Ni(CO3)(O2) in #1 by r2SCAN+U+rVV10 => hole effective mass mh* at 2° from [010] 1.6 m0, hole mass along the a-axis 9.6 m0
GdMoN3 in #15 by DFT-r2SCAN => square root of the a-axis mean-square displacement of N at 298 K 0.091 Å, rms displacement u_rms of N along [010] at T = 298 K 0.094 Å, u_rms of N along c at 298 K 0.089 Å
SnP2Se3S3 in R3 by r2SCAN+rVV10 => u_rms of S along c at 298 K 0.131 Å, root-mean-square displacement of sulfur perpendicular to the c axis at 298 K 0.114 Å
YRhPtAu in #47 by DFT-r2SCAN => EFG asymmetry parameter η at the Y site 0.13, principal EFG component Vzz at the Pt site -13.9 ×10²¹ V/m², EFG asymmetry parameter η at the Pt site 0.16